First-principles data

We ran PET-OMAD-S (machine-learned potential) on TlI-type tin monosulfide (+3% biaxial strain in the (001) plane, other dimensions held) and found that its strain energy per atom is 10.51 meV per atom and its direction-averaged in-plane stress σ$_{ip}$ (positive for tension) is 2.227 GPa.

When C$_{10}$H$_{6}$Cl$_{2}$N$_{2}$S$_{2}$ (space group P$\bar{1}$, triclinic) (at 2 GPa) is calculated with SCAN+rVV10, the m$_{e}$* is 0.80 m0.